DFT results

Formula, Space group, System, Functional, Remark, Result, experimental value
lithium orthoantimonate, "I4/mmm, No. 139", -, SevenNet-0 (machine-learned potential), -, lowest zone-center optical phonon frequency (negative if imaginary) -132.1 cm⁻¹, -
LiGaS2, P-3m1, -1.5% biaxial strain in the (0001) plane, DFT (PBEsol), -, lowest zone-center optical phonon frequency (negative if imaginary) 156.2 cm⁻¹; mean clamped-ion dielectric constant 7.465; orientationally averaged refractive index in the long-wavelength limit 2.732, -
wurtzite indium nitride, "P63mc, No. 186", (10-10) in-plane biaxial strain of +1.5%, PET-OMat-S (machine-learned potential), -, lowest zone-center optical phonon frequency (negative if imaginary) 84.67 cm⁻¹, -
MoSeTe, -, "atomically thin sheet, under an in-plane biaxial strain of +1%", Stillinger-Weber (force field), -, lowest zone-center optical phonon frequency (negative if imaginary) 136.4 cm⁻¹, -
GeTiCSn, "Pmm2, No. 25", -, MACE-MPA-0 (machine-learned potential), doubtful: it relaxed to a cell whose proportions differ from the given one's by over 8%, lowest zone-center optical phonon frequency (negative if imaginary) 62.51 cm⁻¹, -
TiPdNi2Si8, "Cmmm, No. 65", -, PET-OMat-S (machine-learned potential), -, lowest zone-center optical phonon frequency (negative if imaginary) -82.28 cm⁻¹, -
LiAgO, "F-43m, No. 216", -, PBE+D3(BJ), -, lowest zone-center optical phonon frequency (negative if imaginary) 102.6 cm⁻¹, -
PbSrTi2O6, "Amm2, No. 38", -, DFT (PBEsol), -, lowest zone-center optical phonon frequency (negative if imaginary) 29.21 cm⁻¹; mean clamped-ion dielectric constant 6.776; orientationally averaged refractive index in the long-wavelength limit 2.603, "Pb0.5Sr0.5TiO3 (alloy): refractive index = 2.27 (film, at 532 nm)"
tetrataenite (FeNi), -, (001) in-plane biaxial strain of +1%, AM05, -, lowest zone-center optical phonon frequency (negative if imaginary) 206.4 cm⁻¹, -
ordered AlP0.5Sb0.5, "P3m1, No. 156", uniaxially strained by -1% along [11-20], DFT (PBEsol), -, lowest zone-center optical phonon frequency (negative if imaginary) 62.34 cm⁻¹, -
chalcopyrite copper gallium diselenide, "I-42d, No. 122", (001) in-plane biaxial strain of +0.8%, DFT (PBEsol), -, lowest zone-center optical phonon frequency (negative if imaginary) 62.92 cm⁻¹, -
In2Ga3AlN6, "P3m1, No. 156", -, DFT (PBEsol), -, lowest zone-center optical phonon frequency (negative if imaginary) 56.66 cm⁻¹, -
Al5PAs2Sb2, "Cm, No. 8", -, PET-MAD-S 1.6 (machine-learned potential), -, lowest zone-center optical phonon frequency (negative if imaginary) 62.96 cm⁻¹, -
AuSbSeTe, P3m1, -, DFT (PBE), -, lowest zone-center optical phonon frequency (negative if imaginary) 29.90 cm⁻¹, -
Ti3Mo3CN5, "P3m1, No. 156", -, MACE-MPA-0 (machine-learned potential), -, lowest zone-center optical phonon frequency (negative if imaginary) -102.2 cm⁻¹, -
TaVMoC3, "P3m1, No. 156", -, MACE-MPA-0 (machine-learned potential), -, lowest zone-center optical phonon frequency (negative if imaginary) 54.12 cm⁻¹, -
CaSe2, I4/mmm, +2% uniaxial strain along [001], r²SCAN+rVV10, -, lowest zone-center optical phonon frequency (negative if imaginary) 36.95 cm⁻¹, -
MgGeN2, P3m1, -, DFT (PBE), -, lowest zone-center optical phonon frequency (negative if imaginary) 157.2 cm⁻¹, -
LaGdO2Se, P3m1, -, MACE-MPA-0 (machine-learned potential), -, lowest zone-center optical phonon frequency (negative if imaginary) 97.20 cm⁻¹, -
Cd3In2SnO8, Cm, -, MACE-MPA-0 (machine-learned potential), -, lowest zone-center optical phonon frequency (negative if imaginary) 48.27 cm⁻¹, -
In3Ga2P3As2, "R3m, No. 160", at a pressure of 3 GPa, DFT (PBEsol), -, lowest zone-center optical phonon frequency (negative if imaginary) 34.60 cm⁻¹, -
ordered Ge0.25Si0.75, "R3m, No. 160", at a pressure of 4 GPa, PET-OMAD-S (machine-learned potential), -, lowest zone-center optical phonon frequency (negative if imaginary) 75.33 cm⁻¹, -
Cd2PI, "R3m, No. 160", (0001) in-plane biaxial strain of -1.5%, PET-OMat-S+D3(BJ) (machine-learned potential), -, lowest zone-center optical phonon frequency (negative if imaginary) 20.82 cm⁻¹, -
RuNiGe2, P21, -, SevenNet-0 (machine-learned potential), -, lowest zone-center optical phonon frequency (negative if imaginary) 72.71 cm⁻¹, -